Within WC, Ti2TaVC4 (titanium tantalum vanadium carbide) (P2/m) is found to have a DOS within ~0.2 eV of E_F of 0.365 states/eV per atom.
infinite-layer SrCuO2 (P4/mmm) (+0.75% uniaxial strain along [100]) was studied in WC, where its DOS within ~0.2 eV of E_F equals 0.178 states/eV per atom and its Fermi velocity averaged over the Fermi surface equals 6.793 10⁵ m/s.
Ba2Mg3In (R-3m) (on the lattice of Ba2Mg3Al) was studied in DFT-PBEsol, where its DOS within ~0.2 eV of E_F equals 0.817 states/eV per atom.
Ti6IrBi (Pm-3) was studied in r²SCAN+SOC, where its DOS within ~0.2 eV of E_F equals 0.976 states/eV per atom.
intermetallic NbRh2Zn (Fm-3m) was studied in hybrid DFT (HSE06), where its DOS within ~0.2 eV of E_F equals 0.540 states/eV per atom and its Fermi velocity averaged over the Fermi surface equals 3.761 10⁵ m/s.
Within MS2, CaMn2As2 (calcium manganese arsenide) (P-3m1) (remark: not the ground state) is found to have a DOS within ~0.2 eV of E_F of 0.390 states/eV per atom, an electron spin polarization in an energy window around E_F of -38.93 % and a maximum spin magnetic moment on a single atom of 4.274 Bohr magnetons.
MoS2 (molybdenum sulfide) (R-3m) (cell parameters taken from HfS2) was studied in rVV10+SOC (remark: doubtful), where its DOS within ~0.2 eV of E_F equals 1.258 states/eV per atom, its maximum spin magnetic moment on a single atom equals 0.731 Bohr magnetons and its maximum on-site orbital magnetic moment (absolute value) equals 0.067 Bohr magnetons.
Within DFT (r2SCAN), intermetallic CrSn2 (P6_222) (remark: not the ground state) is found to have a DOS within ~0.2 eV of E_F of 0.575 states/eV per atom, an electron spin polarization in an energy window around E_F of -1.82 % and a maximum spin magnetic moment on a single atom of 4.026 Bohr magnetons.
Within hybrid DFT (HSE06), TiVN (titanium vanadium nitride) (P4/nmm) is found to have a DOS within ~0.2 eV of E_F of 0.316 states/eV per atom, a Hill shear modulus of 148.4 GPa, a Young's modulus (Voigt–Reuss–Hill average) of 373.0 GPa, an elastic stiffness coefficient c11 of 428.1 GPa, an elastic stiffness coefficient c12 of 170.2 GPa and an elastic stiffness coefficient c13 of 154.7 GPa.
Within LDA+U, FePdOTe (P4/nmm) (pressurized to 4.5 GPa) is found to have a DOS within ~0.2 eV of E_F of 0.466 states/eV per atom, an electron spin polarization in an energy window around E_F of -2.51 % and a maximum spin magnetic moment on a single atom of 3.693 Bohr magnetons.
intermetallic RuPtAl2 (Pmmm) was studied in hybrid DFT (HSE06), where its DOS within ~0.2 eV of E_F equals 0.167 states/eV per atom and its Fermi velocity averaged over the Fermi surface equals 9.272 10⁵ m/s.
Within DFT (r2SCAN), Zr6PtSb2 (zirconium platinum antimonide) (P-62m) (+2.4% isotropic strain within the (11-20) plane) is found to have a DOS within ~0.2 eV of E_F of 0.688 states/eV per atom, an elastic strain energy of 15.66 meV/atom and an average in-plane stress (tensile positive) of 4.534 GPa.
Within DFT (r2SCAN), intermetallic PdAuAgIn (I-4m2) (-2.4% isotropic strain within the (100) plane) is found to have a DOS within ~0.2 eV of E_F of 0.338 states/eV per atom, a Fermi velocity averaged over the Fermi surface of 10.67 10⁵ m/s, an elastic strain energy of 6.854 meV/atom and an average in-plane stress (tensile positive) of -3.046 GPa.
Within rev-vdW-DF2, Ge3S2Se4 (P-3m1) is found to have a DOS within ~0.2 eV of E_F of 0.254 states/eV per atom.
LaAg4Si2 (I4/mmm) was studied in DFT (r2SCAN), where its DOS within ~0.2 eV of E_F equals 0.317 states/eV per atom.
Within GAM, In5N4Sb (R3m) is found to have a DOS within ~0.2 eV of E_F of 0.159 states/eV per atom.
AuCuIn4 (P4/mmm) (+1% biaxial strain in the (110) plane) was studied in hybrid DFT (HSE06), where its DOS within ~0.2 eV of E_F equals 0.299 states/eV per atom, its elastic strain energy equals 1.630 meV/atom and its average in-plane stress (tensile positive) equals 1.072 GPa.
intermetallic Sc2IrPd (P4/mmm) was studied in r²SCAN+SOC, where its DOS within ~0.2 eV of E_F equals 0.426 states/eV per atom.
Within MS1, PrNiO3 (praseodymium nickel oxide) (R-3c) is found to have a DOS within ~0.2 eV of E_F of 0.977 states/eV per atom, an electron spin polarization in an energy window around E_F of 100 % and a maximum spin magnetic moment on a single atom of 1.746 Bohr magnetons.
intermetallic AuCuCoSn (P3m1) (pressurized to 10 GPa) was studied in DFT (r2SCAN), where its DOS within ~0.2 eV of E_F equals 0.525 states/eV per atom, its Fermi velocity averaged over the Fermi surface equals 4.100 10⁵ m/s, its directionally averaged bare plasma frequency equals 4.133 eV, its ω_p (basal plane) equals 4.445 eV, its c-axis Drude plasma frequency equals 3.425 eV and its ⟨ρλ⟩ (orientational average) equals 13.46 10⁻¹⁶ Ω m².
ScCu2Al3 (P6/mmm) was studied in hybrid DFT (HSE06), where its DOS within ~0.2 eV of E_F equals 0.232 states/eV per atom.
Within hybrid DFT (HSE06), NbMoB2 (niobium molybdenum boride) (Pmc2_1) is found to have a DOS within ~0.2 eV of E_F of 0.337 states/eV per atom.
intermetallic Ta2NbRu (P4/mmm) (-1.5% isotropic strain within the (100) plane) was studied in hybrid DFT (HSE06), where its DOS within ~0.2 eV of E_F equals 0.392 states/eV per atom, its Fermi velocity averaged over the Fermi surface equals 6.690 10⁵ m/s, its elastic strain energy equals 9.185 meV/atom and its average in-plane stress (tensile positive) equals -5.992 GPa.
BaPdP2 (barium palladium phosphide) (Cmcm) was studied in DFT-PBEsol, where its DOS within ~0.2 eV of E_F equals 0.341 states/eV per atom.
Within LAK, MgAl2Si2 (magnesium aluminum silicide) (P-3m1) is found to have a DOS within ~0.2 eV of E_F of 0.073 states/eV per atom.
L12 Ni3Mn was studied in revTPSS, where its DOS within ~0.2 eV of E_F equals 0.831 states/eV per atom, its Fermi velocity averaged over the Fermi surface equals 2.740 10⁵ m/s, its electron spin polarization in an energy window around E_F equals 5.60 % and its maximum spin magnetic moment on a single atom equals 3.204 Bohr magnetons. Experiment gives Ni3Mn (Pm-3m) an ordered moment of 3.2 μB (for Mn, ordered alloy).
Within DFT-PBEsol, Sc2N (P63mc) is found to have a DOS within ~0.2 eV of E_F of 0.816 states/eV per atom.
Ga4PSb3 (Cm) (-0.8% biaxial strain in the (001) plane) was studied in DFT (LDA), where its DOS within ~0.2 eV of E_F equals 0.036 states/eV per atom.
Within DFT-PBEsol, intermetallic CuPt4 (I4/m) (-1.6% isotropic strain within the (001) plane) is found to have a DOS within ~0.2 eV of E_F of 1.244 states/eV per atom, an elastic strain energy of 4.956 meV/atom and an average in-plane stress (tensile positive) of -3.795 GPa.
Within hybrid DFT (HSE06), Zr2Co2Sn (Cmmm) (remark: doubtful: it relaxed to a cell whose proportions differ from the given one's by over 8%) is found to have a DOS within ~0.2 eV of E_F of 0.390 states/eV per atom.
Within DFT (r2SCAN), intermetallic Nb5Au (P4/mmm) is found to have a DOS within ~0.2 eV of E_F of 0.998 states/eV per atom.
Ti2CrMn2Fe (C2/m) was studied in PBEsol+SOC (remark: doubtful), where its DOS within ~0.2 eV of E_F equals 0.932 states/eV per atom, its maximum spin magnetic moment on a single atom equals 1.423 Bohr magnetons and its maximum on-site orbital magnetic moment (absolute value) equals 0.027 Bohr magnetons.